First-principles data

1. bare Si(100), with buckled dimers (p(2×2)), reaction ZrCl4 → ZrCl3* + Cl* (dissociative adsorption), 1.18 nm² cell: r2SCAN+rVV10 ΔZPE_ads (pre-reaction state) 0.04 eV, zero-point correction to the reaction energy (from the separated reactants to the product) 0.04 eV